With r²SCAN, we obtain for an O vacancy near the interface of SiO2 on 4H-SiC(1-100) (0.4 Å into the amorphous SiO2 from interface 1, at a site bonded to 2 Si) (remark: one site in one model; a metastable level in HSE06; the same calculation in HSE06 missed its lab check) a thermodynamic transition level ε(+2/+1) relative to the 4H-SiC valence band maximum of 0.19 eV.